Simulation summary

compound & symmetry & case & method & remark & result \\
\hline
RhAl & Pm-3m & randomly placed Al atoms on Rh sites, 2.8 per 100 lattice sites, or 6% of the Rh sites, atoms at rest, averaged over directions & LDA + Kubo-Greenwood on PBEsol geometries & not checked against measurements & residual resistivity 49.2 μΩ cm; residual resistivity per defect concentration 17 μΩ cm per % of sites \\
wurtzite Al0.83Sc0.17N containing 50 at.% gallium relative to total cations & - & stress-free, one quasi-random Ga24Al16Sc8N48 cell, single domain & GGA-PBEsol & not checked against measurements & elastic constant C11 311 GPa; elastic constant C12 136 GPa; elastic constant C13 115 GPa; elastic constant C33 291 GPa; elastic constant C44 86 GPa \\
Ge & Fd-3m, No. 227 & in tension along [211], other stresses relaxed & RPBE & the same calculation in r2SCAN missed its lab check & ideal tensile strength (first peak of the true stress) 10.9 GPa \\
gaseous Mo(CO)4(CNMe) & - & name: tetracarbonyl(methyl isocyanide)molybdenum & binary-encounter-Bethe (BEB) theory on Hartree-Fock orbitals with an ωB97M-V threshold & not checked against measurements; Hartree-Fock's electronic state may differ from DFT's & total electron-impact ionization cross section at 50 eV 20.4 Å²; total electron-impact ionization cross section at 70 eV 22.2 Å²; total electron-impact ionization cross section at 100 eV 22.2 Å²; total electron-impact ionization cross section at 200 eV 18.5 Å²; total electron-impact ionization cross section at 500 eV 11.3 Å²; total electron-impact ionization cross section at 1000 eV 6.94 Å² \\
beta-Si3N4 & P63/m & P on N's site, charge +1, spin 1/2, on the N site with 3 Si at a mean 1.73 Å, about C3h symmetry, nucleus: N with 3 Si at 1.71 to 1.74 Å, 2.99 Å from the atom with the most spin, mean of 6 alike & HSE & this charge is never the stable one & isotropic ¹⁴N hyperfine coupling a 1.49 MHz; axial ¹⁴N hyperfine coupling b (A∥ = a + 2b) 0.73 MHz; quadrupole coupling eQVzz/h of ¹⁴N -2.16 MHz; field-gradient asymmetry η 0.26; net spin on the atom (in its Voronoi cell) 0.011 electrons; net s spin on the atom (in its PAW sphere) 0.001 electrons \\
Cl-covered Si(001)-2×1 & - & reaction GeH2(g) + Cl* → GeH2Cl* (insertion in a surface bond) at a surface Ge atom next to Si, 2.36 nm² cell & r²SCAN+rVV10 & not checked against measurements & adsorption energy before reaction (negative if bound) -0.60 eV; reaction energy (from the separated reactants to the product) -2.24 eV \\
Cu atom inserted into amorphous Si4O5N2 & - & charge -1, Fermi level at mid-gap, mean over cells' lowest sites & HSE06 on r²SCAN geometries & not checked against measurements; a learned potential made the glass & solution energy (against a free Cu atom) -1.21 eV \\
the gas-phase reaction MoOF4 + Si(CH3)(OSiH3)3 → Mo(OSi(OSiH3)3)(CH3)F4 & - & second reactant: a molecular model of a methyl; surface modeled: a low-k organosilicate & r²SCAN-D4//ωB97X-D3(BJ) & not checked against measurements & reaction enthalpy at 298 K 10.7 kJ/mol \\
bare Mo(110) & - & MoO2Br2 adsorbed on a full inhibitor layer of (dimethylamino)trimethylsilane (bound by SiMe3(NMe2) → SiC5H14N* + ½ H2; 2.0 per nm²), less one molecule per cell,, 1.54 nm² cell, gas at 10 Pa & transition-state theory on rev-vdW-DF2//r²SCAN+rVV10 & not checked against measurements; with estimated vibrations & log10 of the equilibrium fractional coverage by the intact molecule, ignoring reactions (400 °C) 0.0 \\
aqueous [Fe(C2H3O2)(H2O)5]²⁺ & - & octahedral, sextet, ligand bound by 1 carboxyl O; ligand, in any protonation state: acetate & ωB97M-V/SMD//B3LYP-D4 with no outer waters & - & Wiberg bond order from Fe to the ligand's carboxyl O 0.47; lowest Wiberg bond order from Fe to water 0.21; highest Wiberg bond order from Fe to water 0.28 \\
neutral Cl atom interacting with a neutral Te atom in vacuum & - & lowest electronic state found, head-on collision, by centre-of-mass energy & scalar-relativistic ωB97M-V & not checked against measurements & distance of closest approach (at 1 eV) 1.842 Å; distance of closest approach (at 3 eV) 1.767 Å; distance of closest approach (at 10 eV) 1.612 Å; distance of closest approach (at 30 eV) 1.402 Å; distance of closest approach (at 100 eV) 1.114 Å; distance of closest approach (at 300 eV) 0.837 Å \\
α-cristobalite SiO2(101) with 4.9 Si-CH3 per nm² & - & etch step (*O)3Si(CH3) + H2O(g) → (*O)2Si(CH3)(OH) + *OH (H2O breaking the Si-O back bond), 1.63 nm² cell & transition-state theory on HSE06-D3(BJ)//r²SCAN+rVV10 with a ωB97M-V cluster correction & r2SCAN+rVV10 missed its lab check on barriers; a lower path may exist & log10 of the rate of crossing the barrier in s⁻¹ (from the gas at 1 Torr, per free site, 25 °C) -24.5; log10 of the rate of crossing the barrier in s⁻¹ (from the gas at 1 Torr, per free site, 250 °C) -13.3; log10 of the rate of crossing the barrier in s⁻¹ (from the gas at 1 Torr, per free site, 600 °C) -7.2; log10 of the rate constant of crossing the barrier in s⁻¹ (from the adsorbed state, 25 °C) -19.0; log10 of the rate constant of crossing the barrier in s⁻¹ (from the adsorbed state, 250 °C) -5.9; log10 of the rate constant of crossing the barrier in s⁻¹ (from the adsorbed state, 600 °C) 1.0 \\
clean Ag(111) & - & ordered monolayer of the phosphonic acid C8H19O3P (R-PO(OH)2 → RPO3H* + ½ H2, R = octyl), 4.63 molecules per nm², 1 per cell & rev-vdW-DF2 & this kind of calculation missed its lab check; such tilts were far too large & tilt of the tails from the surface normal 38 degrees \\
loss of F⁻ from WF2 on gas-phase electron attachment to leave neutral WF & - & - & CCSD(T)//ωB97X-D3(BJ) & not checked against measurements; a ground state's spin is unsure & thermochemical threshold energy at 0 K 3.05 eV \\
neutral Ag atom interacting with a neutral Re atom in vacuum & - & lowest electronic state found, classical scattering by the repulsive part of the potential, Ag striking Re at rest, by laboratory energy & scalar-relativistic r²SCAN & not checked against measurements & nuclear stopping cross section (at 158 eV) 380 eV Å²; nuclear stopping cross section (at 474 eV) 748 eV Å²; nuclear stopping cross section (at 1579 eV) 1470 eV Å²; nuclear stopping cross section (at 4738 eV) 2510 eV Å² \\
the gas-phase dissociation RhCp(N2)⁻ → Rh(N2) + Cp⁻ & - & - & ωB97M-V//ωB97X-D3(BJ) & not checked against measurements & dissociation energy at 0 K 2.23 eV \\
the gas-phase protolysis Si(CH3)4 + HCOOH → Si(CH3)3(OCHO) + CH4 & - & - & r²SCAN-D4//ωB97X-D3(BJ) & the same calculation in ωB97M-V missed its lab check on activation energies & activation enthalpy at 298 K (from separated reactants, singlet path) 149.8 kJ/mol \\
gas-phase reaction TiCp2Me2 + H2O → TiCpMe2(OH) + CpH & - & - & r²SCAN-D4//PBE0-D3(BJ) & not checked against measurements & reaction enthalpy at 298 K -0.9 kJ/mol \\
bare Cu(100) & - & ordered monolayer of the thiol C10H5F17S (R-SH → RS* + ½ H2, R = 1H,1H,2H,2H-perfluorodecyl), 2.25 molecules per nm², 1 per cell & rev-vdW-DF2 & this kind of calculation missed its lab check; without the metal adatoms that real thiolates bind & monolayer thickness (from the uncoated surface's top atom to the molecules', not counting H) 10.5 Å \\
step in which adsorbed CHCHCHC and adsorbed O react to give adsorbed CCHCHC and adsorbed OH on Ru(10-11) & - & - & optB88-vdW//rev-vdW-DF2 & not checked against measurements & reaction energy (each species adsorbed separately) 0.18 eV \\
monoclinic HfO2 & P21/c & Br on O's site, on the O site with 3 Hf neighbours at a mean 2.08 Å, net spin 1 μB at charge +2 and 0 μB at charge +1 & HISS & it has rearranged away from the named sites; one charge is never the lowest (negative U) & mass-weighted displacement ΔQ between the charge states (+2/+1) 4.37 amu^½ Å; largest displacement of an atom between the charge states (+2/+1) 0.32 Å \\
a-Al2O3 functionalized with OH at 7.2 groups/nm² & - & C atom (bonded to 3 H and Si; one of 3 alike) of intact adsorbed SiMe3(NMe2), coverage 0.90 per nm² & HSE06 ΔSCF on r²SCAN+rVV10 geometries & its lab check passed, but had no case like this; one small patch, and a learned potential made the glass; the surface is metastable, as it has a lower form & core-level C 1s binding energy (from the vacuum level of the adsorbate-free surface, calibrated to one measured line) 289.75 eV \\
the Al adatom on Al/Zr-terminated CrB-type ZrAl(001) & - & ideal cut & RPBE + transition-state theory with r²SCAN vibrations & the same calculation in r2SCAN missed its lab check on pure metals' adatoms; no saddle was resolved above the path's highest minimum; the saddle point is unconfirmed; uses lower magnetic states in which it wasn't relaxed; this ideal face wouldn't be stable in equilibrium & log10 of the defect's own diffusion coefficient in cm²/s at 300 °C (along [100]) -6.6 \\
an O vacancy near the interface of amorphous HfO2 on amorphous SiO2 & - & 1.5 Å into the amorphous SiO2 from interface 1, total charge +1, reaction: H in the O vacancy → the vacancy + H on a nearby anion & r²SCAN & one path at one site in one model; not checked against measurements & reaction energy (final less initial state) 2.10 eV \\
NH3 on P-dimer-terminated InP(100)-(2×2) with an H coverage of one per dimer & - & coverage 0.72 per nm², intact & r²SCAN+rVV10 & not checked against measurements & adsorption energy (negative if bound) -0.51 eV \\
amorphous In-Ga-Zn oxide (In:Ga:Zn = 1:3:6) & - & O atom (of a hydroxyl; neighbours Zn at 1.94 Å (which has 4 O), Zn at 2.07 Å (3 O), Ga at 2.34 Å (5 O); H at 0.979 Å; 0.98 Å from the defect) at interstitial H (charge -1; as a hydroxyl; nearest metals Zn at 2.4 Å, Zn at 2.5 Å, Ga at 2.8 Å, Ga at 2.9 Å and Zn at 2.9 Å) & LAK on r²SCAN geometries & such values missed their lab check; a learned potential made the glass; it may ionize in a larger cell; metals trap two of the electrons, and in HSE06 such forms are almost never as stable as charge +1 & quadrupole coupling C_Q of ¹⁷O -5.45 MHz; field-gradient asymmetry η 0.47 \\
interstitial H in amorphous Ga-Zn oxide (Ga:Zn = 1:1) & - & charge -1, as a hydroxyl whose O is bonded to Zn at 2.03 Å, Zn at 2.04 Å, Zn at 2.27 Å, with the next O 2.33 Å from H & r²SCAN & a learned potential made the glass; this method's wavenumbers just missed their lab check & harmonic O-H stretch wavenumber 3687 cm-1; O-H bond length 0.968 Å; Bader charge of H 0.56 e \\
CaCu2Si2 & I4/mmm, No. 139 & r2SCAN structure & PBEsol + Boltzmann transport with a constant mean free path & not checked against measurements & transverse orbital magnetoresistance Δρ/ρ (averaged over three axes, with field times mean free path at 100 T nm) 0.50 %; transverse orbital magnetoresistance Δρ/ρ (averaged over three axes, with field times mean free path at 1000 T nm) 19 %; longitudinal orbital magnetoresistance Δρ/ρ (averaged over three axes, with field times mean free path at 100 T nm) 0.20 %; longitudinal orbital magnetoresistance Δρ/ρ (averaged over three axes, with field times mean free path at 1000 T nm) 9.1 % \\
the reaction CH2OH* → CH2* + OH* on Al/Ni-terminated NiAl(110) & - & - & optB88-vdW//rev-vdW-DF2 & not checked against measurements & reaction energy (each species adsorbed separately) -0.57 eV \\
AlN(10-10) with NH2 on every surface Al and H on every surface N, one per atom & - & reaction N-H* + Sn(NMe2)4 → N-Sn(NMe2)3* + HNMe2 (first ligand exchange), 0.93 nm² cell & HSE06-D3(BJ)//r²SCAN+rVV10 & not checked against measurements & adsorption energy before reaction (negative if bound) -0.94 eV; reaction energy (from the separated reactants to the separated products) -0.58 eV; reaction energy (from the separated reactants to the separated products, at the best site found) -0.89 eV; reaction energy (from the separated reactants to the adsorbed products, before desorption) -0.55 eV; desorption energy of the gaseous product -0.03 eV \\
4H-SiC & P63mc & interstitial O, in the lowest form on its migration path & GGA-PBEsol & a rival form or path lies close; not checked against measurements & lowest principal value of the elastic dipole (positive if it expands the crystal) (charge 0) 2.9 eV; middle principal value of the elastic dipole (positive if it expands the crystal) (charge 0) 7.7 eV; highest principal value of the elastic dipole (positive if it expands the crystal) (charge 0) 29.8 eV \\
zinc-blende AsGa & F-43m, No. 216 & O at the As position complexed with a vacant Ga site, charge 0, spin 1, about Cs symmetry, nucleus: As with 4 Ga at 2.45 to 2.49 Å, 6.77 Å from the atom with the most spin, mean of 2 alike & r²SCAN on HSE06 geometries & - & quadrupole coupling eQVzz/h of ⁷⁵As 17.2 MHz; net spin on the atom (in its Voronoi cell) 0.030 electrons \\